Simulation summary

r²SCAN gives cubic HgCd3Te4 (space group P-43m, #215) a formation energy of -0.47 eV per atom. r²SCAN gives Fe4AlGe (space group F-43m) a formation energy of 0.11 eV per atom. r²SCAN gives hexagonal ScMoB4 (space group P6/mmm, #191) a formation energy of -0.70 eV per atom. r²SCAN+U gives orthorhombic LiV4O10 (space group Pmn21, #31) a formation energy of -2.36 eV per atom. r²SCAN gives monoclinic MgNi3P2 (space group C2/m, #12) a formation energy of -0.61 eV per atom. r²SCAN predicts that orthorhombic YCo2In (space group Pmma, #51) has a formation energy of -0.29 eV per atom. r²SCAN gives hexagonal ScTi3 (space group P63/mmc, #194) a formation energy of 0.07 eV per atom. r²SCAN+rVV10 gives trigonal TiVSnC (space group P-3m1, #164) a formation energy of -0.63 eV per atom. r²SCAN gives beta-NaAlO2 a formation energy of -2.83 eV per atom. In the lab, NaAlO2 (Pna21) shows a formation enthalpy of -1137.3 kJ/mol, or -2.9468 eV/atom (298 K). r²SCAN predicts that hexagonal Ca2Pt6As3 (space group P-62m, #189) has a formation energy of -0.76 eV per atom. r²SCAN+rVV10 gives orthorhombic LaSnBi (space group Cmcm, #63) a formation energy of -0.86 eV per atom. r²SCAN gives tetragonal ScMn2Pd9 (space group P4/mmm, #123) a formation energy of -0.53 eV per atom.